formula, functional, remark, ΔE for moving the solute from its most stable bulk Ru site to the segregation site (negative = downhill) [eV]
Ag diffusion along the (11-22)[1-100] symmetric tilt grain boundary in hcp Ru, DFT-r2SCAN, this method missed its lab check, -0.47